At the WC level, niobium substituting for copper (Nb_{Cu}) in delafossite YCuO2 (No. 166) (25% Nb-doped) (remark: doubtful: the cells may differ in a second way, such as a distortion that only some of them made, so their differences needn't come from the stated change) shows a largest single-site spin moment (m_max) of 1.217 μB. According to r²SCAN+D3(BJ), RbVP2S7 (No. 5) has a largest single-site spin moment (m_max) of 1.806 μB. At the HISS level, CaCoF4 (No. 88) shows a largest single-site spin moment (m_max) of 2.702 μB. According to DFT (PBEsol), MnRuFeAl (No. 160) has a largest single-site spin moment (m_max) of 2.310 μB. At the DFT (PBEsol) level, Ba3NiS4 (No. 167) shows a largest single-site spin moment (m_max) of 1.001 μB. According to r2SCAN meta-GGA, Rb4RhO5 (No. 79) has a largest single-site spin moment (m_max) of 1.250 μB. According to r2SCAN meta-GGA, a free-standing 2D crystal of MnTeMoO6 (No. 18) (number of layers: 1) (remark: not the ground state) has a largest single-site spin moment (m_max) of 4.336 μB. At the r2SCAN meta-GGA level, hafnium substituting for copper (Hf_{Cu}) in stannite Cu2ZnSnSe4 (substitution level 1/8) shows a largest single-site spin moment (m_max) of 0.139 μB.